| crystal | space group | case | method | remark | result | measured |
|---|---|---|---|---|---|---|
| monoclinic barium bismuthate | C2/m | - | r²SCAN | - | DOS within ~0.4 eV of EF 0.048 states/eV per atom | - |
| Zr7C2N5 | P-1 | phosphorus-on-nitrogen substitution (P_N) (site 1 of 3), 1 in every 10 substituted | PBEsol | - | substitution energy E_sub 2.87 eV | - |
| Ru4Rh3 | P63/m | - | PBEsol | - | bulk modulus B 325 GPa | - |
| BaSrCa2Sn2 | Pmn21 | - | r²SCAN | - | heat of formation -0.81 eV atom⁻¹ | - |
| copper(I) iodide (CuI) | P-3m1 | free-standing 2D crystal, 3 layers thick | HSE06+D3 | - | ionization energy 5.63 eV | CuI (F-43m): ionisation energy 5.2 eV |
| GaAlSb2 | C222 | neutral Ga-on-Al antisite (site 2 of 2), 24-atom cell, from the pure elements | PBEsol | - | formation energy E_f 0.00 eV | - |
| MgTaNi2 | P4/mmm | (110) slab, 4.3 Å thick | HSE06 | - | DOS within ~0.2 eV of EF 0.475 states/eV per atom | - |
| Pd5Zn4Al | P4/mmm | - | PET-OMat-S (machine-learned potential) | - | elastic stiffness constant C11 135.2 GPa; elastic stiffness constant C12 154.1 GPa; elastic stiffness constant C13 127.2 GPa; elastic stiffness constant C33 167.5 GPa; elastic stiffness constant C44 67.60 GPa | - |
| Sr3CaSc2Ag8Ge6 | Fmm2 | - | HSE06 | doubtful: it includes the strain energy of another functional's geometry | enthalpy of mixing ΔH_mix from the P-4m2 end members Ca2ScAg4Ge3 and Sr2ScAg4Ge3 1.994 meV/atom | - |
| TiSi3C4 | Amm2 | neutral silicon vacancy (V_Si) (site 1 of 2), 64-atom simulation cell | PBEsol | - | calculated width of the largest electronic gap close to EF 0.683 eV; calculated ε(lowest unoccupied) − ε(highest occupied) 0.043 eV | - |
| BaCu2S2 | Pnma | - | r²SCAN | - | calculated width of the largest electronic gap close to EF 1.331 eV; calculated ε(lowest unoccupied) − ε(highest occupied) 1.331 eV | band gap 2.3 eV (α) |
| MgYCo4 | F-43m | - | r²SCAN | - | heat of formation -0.10 eV atom⁻¹ | - |